First-principles data

Q: What does PET-MAD-S 1.6 (machine-learned potential) give for AlAgCu in Imma (remark: without LO-TO splitting)?
A: The highest zone-center phonon is 325 cm-1.

Task: estimate the GGA-PBEsol result for anti-K2NiF4-type Ca4Sb2O (remark: without LO-TO splitting).
Answer: highest zone-center phonon 346 cm-1